DFT results

At the r2SCAN level, BaY2ZnO5 (Pnma, No. 62) shows a bulk over shear modulus of 2.03, a longitudinal sound speed of 6.10 km/s, a transverse sound speed of 3.32 km/s, a mean sound speed of 3.71 km/s, a Debye temperature of 460 K and a minimum lattice thermal conductivity of 1.2 W/(m K). According to r2SCAN, YZn2In2 (I4/mmm, No. 139) has a wavelength (dip in reflectance) of 700 nm and a reflectance (dip in reflectance) of 56 %. At the r2SCAN+rVV10 level, Rb4CePa3S12 (Im-3m, No. 229) shows a nearest neighbours (Pa–S) of 2.58 Å, a nearest neighbours (Ce–S) of 2.68 Å and a nearest neighbours (Rb–S) of 3.72 Å. At the HSE06 level, ZnC8O4F4·4H2O (P-1, No. 2) shows a calculated band gap of 4.45 eV.